Simulation summary

## Mg4IrZn in I4/mcm
LDA results
density of states within about 0.4 eV of the Fermi energy: 0.411 states/eV per atom

## MgYAu2 in P6_3/mmc, Mn_Mg, 1 in 8
HSE06 results
density of states within about 0.4 eV of the Fermi energy: 0.452 states/eV per atom
spin polarization ratio near the Fermi energy: 0.58 %
total magnetic moment per cell: 4.134 Bohr magnetons
highest spin moment of any atom: 4.586 Bohr magnetons

## Ni4Ag3In3 in P-3m1, neutral Ni interstitial, 30-atom cell
LDA results
density of states within about 0.4 eV of the Fermi energy: 0.581 states/eV per atom

## Ti3Bi in C2/c
optB88-vdW results
density of states within about 0.4 eV of the Fermi energy: 1.107 states/eV per atom